First-principles data

r2SCAN+rVV10 predicts that the band of the bend of OH bonded to Si (mixed with the motion of the slab's own bonds; the 3rd highest in wavenumber of 3 such; one mode per cell) at the reacting site before the step O-H* + O-MoOCl3* → (O)2MoOCl2* + HCl (earlier: MoOCl4 binds at O-H and loses Cl as HCl) on amorphous SiO2 surface carrying 4.1 × 10¹⁴ OH/cm² (cell area 1.5 nm²) (remark: one small patch, and a learned potential made the glass) has an assigned motion's contribution to the vibrational band of 63 %.
r2SCAN+rVV10 predicts that a Cl atom (in Cl3Si; bonded to Si, and to Hf of the surface) of the adsorbed product of the step SiCl4 → SiCl3* + Cl* on HfO2(-111) (monoclinic, clean surface) (adsorbate coverage of 0.76 per nm²) (remark: the product may have lower forms) has a length of the Cl–Si bond of 2.09 Å, a distance from adsorbate Cl to the bonded surface Hf atom of 2.95 Å and a z coordinate relative to the highest non-hydrogen atom of the slab without adsorbate of 1.7 Å.